An O atom (bonded to 1 S at 1.57 Å and 1 Si at 1.69 Å with an angle of 148°; 0.0 Å from the defect's centre; 0.3 Å into the amorphous SiO2 from the interface) at an O dangling bond (backed by one Si) (charge +1; 0.3 Å into the amorphous SiO2 from the interface) in a stack of monolayer MoS₂ capped with amorphous SiO₂ was studied in r2SCAN ΔSCF on HSE06+D3(BJ) geometries (remark: atoms' shifts narrowly missed their lab check; one small model of the interface; atoms move off their sites), where its change in the same atom's O 1s binding energy on introducing the defect equals 1.19 eV.
A Ti vacancy in anatase titania (charge -4, atom: O with 2 Ti at 1.81 to 1.83 Å, 2.0 Å from the defect) was studied in PBEsol ΔSCF on r2SCAN geometries (remark: such values missed their lab check), where its O 1s core-electron binding energy shift (ΔCEBE) relative to the pristine lattice equals -0.66 eV.